Computed values

Crystal; Symmetry; Case; Theory; Remark; Result
2H-molybdenum ditelluride; -; Ge atom occupying a Te lattice site (Ge(Te)); r2SCAN+rVV10; a lower state may be missing; "N_unpaired (q = -1) 1; Ge local moment for q = -1 (PAW sphere) 0.23 Bohr magnetons"
ceria (CeO2); Fm-3m; Si on Ce's site; r2SCAN; -; "N_unpaired (q = +4) 0.0; N_unpaired (q = +3) 1; N_unpaired (q = 0) 0.0; Si local moment for q = +3 (PAW sphere) -0.01 Bohr magnetons"
hawleyite (cadmium sulphide); -; interstitial As atom (As(i)); r2SCAN; "the spin is unsure; a lower state may be missing; the guest may have taken a host atom's site"; "N_unpaired (q = +3) 0.0; N_unpaired (q = -1) 0.0"
3R-MoS2; R3m; C on Mo's site; r2SCAN+rVV10; -; "N_unpaired (q = 0) 0.0; N_unpaired (q = -1) 1; N_unpaired (q = -2) 0.0; C local moment for q = -1 (PAW sphere) 0.00 Bohr magnetons"
GeSi3; P-4m2; Co atom occupying a Ge lattice site (Co(Ge)), an ordered alloy; r2SCAN; -; "N_unpaired (q = +1) 0.0; N_unpaired (q = 0) 1; Co local moment for q = 0 (PAW sphere) 0.78 Bohr magnetons"
2H-tungsten diselenide; -; interstitial Zn atom (Zn(i)); r2SCAN+rVV10; "the spin is unsure; a lower state may be missing"; "N_unpaired (q = +2) 0.0; N_unpaired (q = +1) 1; N_unpaired (q = 0) 0.0; Zn local moment for q = +1 (PAW sphere) 0.15 Bohr magnetons"
4H-silicon carbide; -; Al atom occupying a C lattice site (Al(C)), on the 2b site with 4 Si neighbours at a mean 1.88 Å; r2SCAN; "a lower state may be missing; the spin is unsure"; "N_unpaired (q = +5) 0.0; N_unpaired (q = +3) 2; N_unpaired (q = +1) 2; N_unpaired (q = -1) 0.0"
bromellite (beryllia); -; Co atom occupying a Be lattice site (Co(Be)); r2SCAN; -; "N_unpaired (q = +1) 4; N_unpaired (q = 0) 3; N_unpaired (q = -1) 2; N_unpaired (q = -2) 1; N_unpaired (q = -3) 0.0; Co local moment for q = +1 (PAW sphere) 3.00 Bohr magnetons"
zircon (ZrSiO4); -; As atom occupying a Zr lattice site (As(Zr)); r2SCAN; -; "N_unpaired (q = +1) 0.0; N_unpaired (q = 0) 1; N_unpaired (q = -1) 0.0"
Al7InN8; Cm; La atom occupying an In lattice site (La(In)), an ordered alloy; r2SCAN; -; "N_unpaired (q = +1) 1; N_unpaired (q = 0) 0.0"
tungstenite (tungsten disulphide); P6_3/mmc; Ag atom occupying a W lattice site (Ag(W)); r2SCAN+rVV10; "the spin is unsure; a lower state may be missing"; "N_unpaired (q = -2) 1; Ag local moment for q = -2 (PAW sphere) 0.07 Bohr magnetons"
alpha-gallium(III) oxide; R-3c; S atom occupying an O lattice site (S(O)); r2SCAN; -; "N_unpaired (q = +6) 0.0; N_unpaired (q = +5) 1; N_unpaired (q = +4) 0.0; N_unpaired (q = 0) 0.0"
zinc-blende AlAs; F-43m; interstitial Si; r2SCAN; "the spin is unsure; a lower state may be missing; the guest may have taken a host atom's site"; N_unpaired (q = +4) 0.0
boron carbide; Cm; interstitial Cl atom (Cl(i)); r2SCAN; "the spin is unsure; a lower state may be missing"; "N_unpaired (q = +1) 0.0; N_unpaired (q = -1) 0.0; N_unpaired (q = -2) 1; N_unpaired (q = -3) 0.0"
B4 zinc(II) oxide; -; Li atom occupying a Zn lattice site (Li(Zn)); r2SCAN; -; "N_unpaired (q = 0) 1; N_unpaired (q = -1) 0.0"
Ta3N5; Cmcm; Mo on Ta's site, on the 8f site with 6 N neighbours at a mean 2.09 Å; r2SCAN; the spin is unsure; "N_unpaired (q = +1) 0.0; N_unpaired (q = 0) 1; N_unpaired (q = -1) 2; Mo local moment for q = 0 (PAW sphere) 0.70 Bohr magnetons; Mo local moment for q = -1 (PAW sphere) 1.32 Bohr magnetons"